formula	space group	case	functional	remark	result
amorphous Si3N4 with 4.3 NH2 and 4.3 NH per nm²	-	etch step (*N)2(*NH)Si(NH2) + HF(g) + HF(g) → (*N)2SiF(NH2)···*NH2 + HF(g) (HF adding across the Si-N back bond (to *NH), with a second HF as the proton's relay), at the Si that starts bonded to N at 1.71, N at 1.71, N at 1.81 and N at 1.85 Å, 1.16 nm² cell	r²SCAN+rVV10	one patch of a glass that a learned potential made; one site of one small amorphous model; the saddle covers only a later part of the step; the surface is metastable, as it has a lower form	Si-F distance at the transition state (a bond that the reaction forms) 2.11 Å; F-H distance at the transition state (a bond that the reaction forms) 1.01 Å; N-H distance at the transition state (a bond that the reaction forms) 1.03 Å; F-H distance at the transition state (a bond that the reaction breaks, shorter of two) 1.36 Å; F-H distance at the transition state (a bond that the reaction breaks, longer of two) 2.30 Å
pair of neutral V and Ni atoms in vacuum	-	lowest electronic state found, head-on collision, by centre-of-mass energy	scalar-relativistic PBE0	not checked against measurements	distance of closest approach (at 1 eV) 1.618 Å; distance of closest approach (at 3 eV) 1.503 Å; distance of closest approach (at 10 eV) 1.319 Å; distance of closest approach (at 30 eV) 1.130 Å; distance of closest approach (at 100 eV) 0.907 Å; distance of closest approach (at 300 eV) 0.703 Å
cubic Si (silicon)	Fd-3m, #227	Mg on Si's site at the Frank partial of interstitial type, Burgers vector 1/3⟨111⟩, line along ⟨110⟩, fault plane (111), core structure: 5/7 ring, with every atom fourfold, one defect per 15.4 Å of line	r2SCAN	-	distance from Mg to its nearest atom (at the core, charge 0) 2.52 Å; Löwdin charge of Mg (at the core, charge 0) 1.37 e; distance of its best site from the core's centre (charge 0) 2.2 Å; excess Voronoi volume of its best site in the clean core (charge 0) 5.0 %
amorphous In-Ga-Zn oxide (In:Ga:Zn = 10:1:1)	-	Zn atom (bonded to 4 O; 3.22 Å from the defect) at an O vacancy (charge 0; the missing O was bonded to 3 In; nearest metals In at 2.0 Å, In at 2.1 Å, In at 2.3 Å, In at 2.9 Å and Zn at 3.2 Å)	r2SCAN	such values missed their lab check; a learned potential made the glass; it may ionize in a larger cell; the sign means little, as η is near 1	quadrupole coupling C_Q of ⁶⁷Zn 16.3 MHz; field-gradient asymmetry η 0.97
gas-phase reaction IrCp(CO)(PF3) → IrCp(CO) + PF3	-	-	CCSD(T)//PBE0-D3(BJ)	not checked against measurements; a ground state's spin is unsure	bond dissociation enthalpy at 298 K 296.6 kJ/mol
isolated Cu adatom on a pseudomorphic Ni monolayer on Co(0001)	-	-	r²SCAN+rVV10	this method missed its lab check on metal adatoms; the added element's arrangement is assumed	adsorption energy from the free atom (negative if bound) -3.245 eV
orthorhombic HfSi2 (hafnium disilicide)	Cmcm, #63	off-center N on Si's site, the 4c Si site whose nearest neighbor is Si at 2.39 Å	LAK + defect scattering theory	not checked against measurements	residual resistivity in the dilute limit (averaged over directions) 42.4 μΩ cm per at.%
antiparallel SnSe2/HfSe2 heterobilayer with AbC AcB stacking (SnSe2 on top)	-	sites lettered from the bottom, anions in capitals, strained to a common lattice	HSE06 on r²SCAN+rVV10 geometries	not checked against measurements	computed band gap 1.15 eV
4H-SiC(0001), with one OH on each top Si atom	-	etch step (*C)3Si(OH) + HBr(g) → (*C)2SiBr(OH) + *CH (HBr breaking the Si-C back bond), 0.98 nm² cell	r²SCAN+rVV10	on the hexagonally stacked one of this polytype's two terraces	zero-point correction to the activation barrier (from the adsorbed state) 0.03 eV; zero-point correction to the transition-state energy (relative to the separated reactants) 0.07 eV; zero-point correction to the adsorption energy before reaction 0.04 eV; zero-point correction to the reaction energy (from the separated reactants to the product) 0.12 eV
hydroxylated rutile SnO2(110), with 4.7 terminal OH and 4.7 bridging OH per nm², after replacing 0.8 OH per nm² by F	-	1.29 nm² cell	r²SCAN+rVV10	sensitive to the slab's thickness	mean Bader charge before the modification (surface Sn bonded to 1 F of the added atoms) 2.60 e; mean Bader charge after the modification (surface Sn bonded to 1 F of the added atoms) 2.65 e; mean length of the intact back bonds to O before the modification (surface Sn bonded to 1 F of the added atoms) 2.078 Å; mean length of the intact back bonds to O after the modification (surface Sn bonded to 1 F of the added atoms) 2.068 Å
monoclinic hafnia	-	sulfur at the oxygen position, charge +3, spin 1/2, on the O site with 3 Hf at a mean 2.08 Å, about C1 symmetry, nucleus: Hf with 7 O at 2.02 to 2.24 Å and 1 S at 3.23 Å, 3.23 Å from the atom with the most spin	HSE06	this charge is never the stable one	net spin on the atom (in its Voronoi cell) 0.003 electrons; net p spin on the atom (in its PAW sphere) 0.001 electrons; net d spin on the atom (in its PAW sphere) 0.002 electrons
Sc(cyclo[C(CH2)CHCHCHCH])(MeCp) adsorbed on Sc/Si-terminated ScSi(010) (axes c < a < b)	-	-	rev-vdW-DF2	this method missed its lab check	formation energy (against Sc(s), CH4(g) and H2(g)) 8.96 eV
one Mo atom on free-standing graphene with a trivacancy	-	where it lands	r²SCAN+rVV10	this method missed its lab check	distance from the sheet's mid-plane 0.38 Å
a-Al2O3 (7.2 OH/nm²)	-	full inhibitor layer of aniline (bound by aniline + OH* → C6H6N* + H2O), 1.11 nm² cell, 4.5 molecules per nm²	r²SCAN+rVV10	one patch of a glass that a learned potential made; the full layer is unfavourable at 200 °C and 100 Pa; the slab has a lower form	mean length of the N-Al bonds to the surface 1.93 Å; mean Bader charge of a molecule's largest adsorbed fragment -0.83 e; change in the cell's dipole moment from the uninhibited surface (positive if its positive end points outward) -0.28 e Å
the reaction CpH* → (Cp)* + H* on Al-terminated γ-TiAl(110)	-	-	rev-vdW-DF2	this method missed its lab check	activation barrier from the adsorbed reactant 0.67 eV; energy of the transition state relative to the gas-phase reactant 0.02 eV
amorphous In-Ga-Zn oxide (In:Ga:Zn = 5:1:3)	-	O atom (bonded to 1 In and 3 Zn; 3.68 Å from the defect) at an O vacancy (charge +2; the missing O was bonded to 1 Ga and 2 Zn; nearest metals Zn at 2.4 Å, Ga at 2.5 Å, Zn at 2.7 Å, Zn at 3.0 Å and Zn at 3.4 Å)	r2SCAN	not checked against measurements; a learned potential made the glass; includes a lasting rearrangement of the glass; without the cell's charged background, about 0.2 eV higher per unit of positive charge; with the core hole its sign may differ	initial-state O 1s binding-energy shift (relative to its element's mean in the defect-free film) 0.02 eV; initial-state O 1s binding-energy shift (relative to the same atom without the defect) 0.19 eV
alpha-quartz silica	P3221, #154	phosphorus at the oxygen position, net spin 0 μB at charge +5 and 1 μB at charge +4	r2SCAN	it has rearranged away from the named sites; an unsure charge correction; one vibration describes it poorly; such barriers missed their lab check, and real ones can be far lower	Marcus capture barrier (electron capture at charge +5) 2.09 eV; classical capture barrier from the configuration-coordinate curves (hole capture at charge +4) 0.56 eV; Marcus capture barrier (hole capture at charge +4) 0.52 eV
the reaction CH3NH2* → CH2NH2* + H* on Al-terminated Al3Ta(110)	-	-	RPBE//rev-vdW-DF2	not checked against measurements	reaction energy (each species adsorbed separately) 0.52 eV
Sc_Hf at the 180° domain wall on (010) in polar orthorhombic HfO2 (space group Pca2_1)	-	with the tetragonal pattern reversed and the polar layers in register, which is locally Pbca, charge -1, defect at (0, 0, 0) of the non-polar parent's cell, one defect per 53 Å² of wall	r²SCAN+rVV10	not checked against measurements; uncorrected for its images' field, which can attract the wall	binding energy to the wall (positive if they attract) 0.018 eV; size of its energy difference between the two domains 0.000 eV
Si0.75Ge0.25 (001) 2x1, clean, fully strained to Si, in-plane strain −1.0%	-	reaction GeH4(g) → GeH3* + H* (dissociative adsorption) at the two atoms of one dimer (bare Ge and bare Ge), 2.36 nm² cell	transition-state theory on rev-vdW-DF2//r²SCAN+rVV10	r2SCAN+rVV10 missed its lab check on barriers; one random arrangement of the alloy	log10 of the rate of crossing the barrier in s⁻¹ (from the gas at 1 Torr, per free site, 400 °C) 0.1; log10 of the rate of crossing the barrier in s⁻¹ (from the gas at 1 Torr, per free site, 600 °C) 0.9; log10 of the rate of crossing the barrier in s⁻¹ (from the gas at 1 Torr, per free site, 800 °C) 1.4; log10 of the rate of crossing the barrier in s⁻¹ (from the gas at 1 Torr, per free site, 1000 °C) 1.8; log10 of the rate constant of crossing the barrier in s⁻¹ (from the adsorbed state, 400 °C) 7.3; log10 of the rate constant of crossing the barrier in s⁻¹ (from the adsorbed state, 600 °C) 8.5
interstitial-type O defect in an electrode/dielectric/electrode stack of TiN(001) and amorphous Ta2O5 with 5.2 more O per square nanometre	-	1.8 Å from the electrode's outer plane at interface 1, 8.6×10¹³ per cm²	HSE06	one site in one model; includes a wider rearrangement of the stack; not checked against measurements	formation energy at the electrode's Fermi level (against O2 molecules) -1.08 eV
Al-terminated θ-CuAl2(100) surface with one O adatom per supercell	-	cut with its top layer 1.09 Å above the next (Al) layer, 115 Å² surface cell	r2SCAN	the bare face reconstructs in this cell	mean Al-O bond length between added atoms and the substrate 1.85 Å
the gas-phase reaction Ni(dmap)2 + NH3 → Ni(NH2)(dmap) + Hdmap	-	dmap: 1-dimethylamino-2-propoxo	transition-state theory on ωB97M(2)//ωB97M-V	not checked against measurements; the saddle lies below the separated products; far from the other functionals; a ground state's spin is unsure; the products need a change of spin; the barrier from the reactants' complex may be much higher	log10 of the rate per molecule in s⁻¹ under 100 Pa of the co-reactant (200 °C) -9.6; log10 of the rate per molecule in s⁻¹ under 100 Pa of the co-reactant (300 °C) -7.4; log10 of the rate per molecule in s⁻¹ under 100 Pa of the co-reactant (400 °C) -5.9
NH3 adsorbed on the Ru(0001) surface precovered with 2.0 × 10^14 CH2CHCHCH2/cm²	-	1.02 nm² cell	rev-vdW-DF2	-	shortest bond from adsorbate N to surface Ru 2.22 Å; longest N-H bond length within the adsorbate 1.03 Å
layered Ruddlesden-Popper perovskite Sr4Ti3O10	-	(001) film clamped to the lattice of SrMoO3, space group Aea2	PBEsol	not checked against measurements	lowest zone-center optical phonon (34-atom cell, no LO-TO splitting) 48 cm-1; highest zone-center optical phonon (34-atom cell, no LO-TO splitting) 799 cm-1
electron-impact cracking of SnH2(NH3) gas to SnH(NH3)⁺ + H + 2e⁻	-	-	CCSD(T)//ωB97X-D3(BJ)	not checked against measurements	thermochemical threshold energy at 0 K 8.87 eV
electron-impact cracking of HfOF gas to HfF⁺ + O + 2e⁻	-	-	ωB97M-V//ωB97X-D3(BJ)	not checked against measurements; spin-contaminated	thermochemical threshold energy at 0 K 14.19 eV
the aqueous cleavage of the Ga-As bond of Ga(OH)2(H2O)-AsH2 (a cluster model of GaAs) by HF	-	3 further explicit waters, etchant at 1 mol/L, a path on which the metal first binds the new group	r²SCAN-D4/SMD//B3LYP-D4	this method missed its lab check; the metal has fewer neighbors than in many solids, so may react far more easily than its film; the metal may hold too few waters; ωB97M-V's barriers on metals are below measured ones	Gibbs energy barrier at 25 °C (largest rise from the reactants or any minimum reached first) 67.6 kJ/mol; log10 of the Eyring rate per bond in s⁻¹ (25 °C, 1 mol/L of etchant) 1.0
Si2N2O	Cmc21	vacancy of Si, charge +1, spin 1/2, about C1 symmetry, nucleus: N with 2 N at 1.29 to 1.31 Å, part of the defect, 2.8 Å from the atom with the most spin	DD-PBE0 on HSE06 geometries	the state is in doubt	isotropic ¹⁴N hyperfine coupling a 0.92 MHz; axial ¹⁴N hyperfine coupling b (A∥ = a + 2b) 0.22 MHz; quadrupole coupling eQVzz/h of ¹⁴N -7.00 MHz; net spin on the atom (in its Voronoi cell) 0.002 electrons
substitutional N on the O site in amorphous In-Ga-O (In:Ga = 1:1)	-	at an O site originally bonded to Ga at 1.81 Å, In at 2.05 Å, In at 2.21 Å, Fermi level at the conduction band minimum, against ½N2 and ½O2	HSE06	a learned potential made the glass; not checked against measurements, and a related check on crystals missed; one site in one model	formation energy (charge +1) 5.51 eV; formation energy (charge -1) 3.95 eV
polar Pca2₁ phase of ZrO2 with 6.25 cat.% Y and compensating vacancies on 1.56% of O sites	-	clamped to the polar phase's (001) plane at +3% biaxial strain, in its own lowest orientation, one quasi-random Zr30Y2O63 cell	HSE06 on r²SCAN+rVV10 geometries	not checked against measurements	energy relative to the polar Pca21 film -24.5 meV per formula unit
N in-diffusion saddle point at the (111)-oriented Pt surface	-	the most weakly bound atom of an adsorbed layer of 4.2 N atoms/nm² (2 per cell), with the others left on the surface, between its most stable site on the surface and that up to 2.15 Å deep	rev-vdW-DF2	-	vibrational frequency of N in the fixed host (lower of two modes across the path) 724 cm⁻¹; vibrational frequency of N in the fixed host (higher of two modes across the path) 727 cm⁻¹